formula & space group & method & absorption of a small sphere in water (400 to 700 nm) [μm²/μm³] & absorption of a small sphere in water (700 to 1350 nm) [μm²/μm³] \\
\hline
ScRhAgAu & Pmmm & r2SCAN & 9.9 & 2.2 \\
YMg4Pd15 & P4/mmm & r2SCAN & 17 & 6.5 \\